| compound | space group | functional | result |
|---|---|---|---|
| Mn4FeGe3 | P-31m | r²SCAN | crystal density 7.39 g cm⁻³; formation energy with respect to competing phases -6 meV per atom; atomisation energy per atom 3.83 eV atom⁻¹; total DOS at the Fermi energy 0.38 per eV per atom |
| InMgAgSe₃ | C222₁ | r²SCAN | net spin moment 0.00 μB per atom |
| SnHgK₂Te₄ | I-42m | HSE06 | theoretical energy band gap 1.27 eV |
| Ca₂P₂Se₆(10-2) surface | P2₁/c | r²SCAN | specific surface energy 0.26 J/m^2 |